DFT results

Formula & Case & Method & Calculated bandgap (counting any defect levels) [eV] \\
\hline
non-polar orthorhombic (Pbcn) HfO2 with Zr on 75% of the cation sites, with the dopants filling adjacent cation planes in turn, normal to the polar phase's b axis & stress-free, Zr24Hf8O64 cell & HSE06 on r²SCAN+rVV10 geometries & 6.27 \\